Computed values

Calculations on $\mathrm{Na_{i}}$ in Bi$_{4}$Ti$_{3}$O$_{12}$ (bismuth titanate) (space group Pc, no. 7) with r2SCAN, against HSE06's band edges yield a donor CTL below the CB minimum of 0.31 eV and an ionization energy of the deepest defect level, measured from the nearer band edge of 0.31 eV.